Computed values

CuPO3 (Pnma, #62); r²SCAN+rVV10; E_f: -1.69 eV atom⁻¹